Task: estimate the r2SCAN result for NiRu4P3 (space group P63mc, no. 186).
Answer: elastic constant (C11) 358 GPa, elastic constant (C12) 218 GPa, elastic constant (C13) 178 GPa, elastic constant (C33) 324 GPa and elastic constant (C44) 132 GPa

Task: estimate the r²SCAN+rVV10 result for C8H4Cl2CuN2S4 (space group C2/m).
Answer: formation energy 0.0 eV per atom

Q: What does r²SCAN+rVV10 give for Ba3Bi2O (space group Cmcm, no. 63)?
A: The interband ε2 (0.5 eV) is 9.9, the interband ε2 (0.75 eV) is 3.9, the interband ε2 (1 eV) is 2.9, the interband ε2 (1.25 eV) is 2.3, the interband ε2 (1.5 eV) is 2.2 and the interband ε2 (2 eV) is 2.3.

Q: What does r²SCAN+rVV10 give for CsRbCdBr4 (space group Ama2, no. 40)?
A: The electron density of states mass is 0.47 m_e, the effective density of conduction states at 300 K is 8e+18 per cm³, the distance to the next conduction band is 0.72 eV, the hole mass is 4.9 m_e, the hole density of states mass is 7.4 m_e and the effective density of valence states at 300 K is 5e+20 per cm³.